First-principles data

Mo (molybdenum) (Im-3m, #229), H_{i} center, most stable site, H next to 4 Mo / r2SCAN / shortest H-Mo distance: 1.84 Å / distance of H from the nearest ideal Mo site: 1.76 Å